Q: What does LDA give for a two-dimensional crystal of tin(II) selenide (+6% biaxial strain in its plane) (remark: without LO-TO splitting)?
A: The highest Γ-point phonon frequency is 213 cm-1.

Q: What does SevenNet-0 (machine-learned potential) give for MgLiCuSnSTe3 (space group No. 1) (remark: without LO-TO splitting)?
A: The highest Γ-point phonon frequency is 352 cm-1.

Q: What does GFN1-xTB (tight binding) give for AlB4N3As2 (space group R3m) (remark: without LO-TO splitting)?
A: The highest Γ-point phonon frequency is 1021 cm-1.

Q: What does PBEsol give for CoPO (space group P213) (remark: without LO-TO splitting)?
A: The highest Γ-point phonon frequency is 705 cm-1.

Q: What does rigid-ion Morse (force field) give for Mg2TiGeO6 (space group C2/m) (remark: without LO-TO splitting)?
A: The highest Γ-point phonon frequency is 834 cm-1.

Task: estimate the MACE-MPA-0 (machine-learned potential) result for InGa3AsSb3 (space group No. 38) (remark: without LO-TO splitting).
Answer: highest Γ-point phonon frequency 217 cm-1

Task: estimate the PBEsol result for AgZn2AlSe4 (space group No. 6) (remark: without LO-TO splitting).
Answer: highest Γ-point phonon frequency 386 cm-1

Task: estimate the SevenNet-0 (machine-learned potential) result for Ta2Re (space group No. 139) (remark: without LO-TO splitting).
Answer: highest Γ-point phonon frequency 123 cm-1

Task: estimate the CHGNet 0.3.0 (machine-learned potential) result for LaTaSbO6 (space group No. 149) (remark: without LO-TO splitting).
Answer: highest Γ-point phonon frequency 655 cm-1

Q: What does LDA give for Pt2FeCo (space group No. 44) (remark: without LO-TO splitting)?
A: The highest Γ-point phonon frequency is 291 cm-1.

Task: estimate the MACE-MPA-0 (machine-learned potential) result for lithium metagermanate (space group No. 44) (remark: without LO-TO splitting).
Answer: highest Γ-point phonon frequency 731 cm-1

Q: What does PET-OMAD-S (machine-learned potential) give for Al8GaSi (space group P1) (remark: doubtful; without LO-TO splitting)?
A: The highest Γ-point phonon frequency is 319 cm-1.

Q: What does PBEsol give for BaAgPO4 (space group No. 82) (remark: without LO-TO splitting)?
A: The highest Γ-point phonon frequency is 978 cm-1.

Q: What does PET-OMAD-S (machine-learned potential) give for VMo2NbS8 (space group No. 10) (remark: without LO-TO splitting)?
A: The highest Γ-point phonon frequency is 432 cm-1.

Q: What does MACE-MPA-0 (machine-learned potential) give for BaLi4Se3 (space group Cmcm) (remark: without LO-TO splitting)?
A: The highest Γ-point phonon frequency is 404 cm-1.

Q: What does PBEsol give for TiFe2Cd (space group P4/mmm) (remark: doubtful; without LO-TO splitting)?
A: The highest Γ-point phonon frequency is 285 cm-1.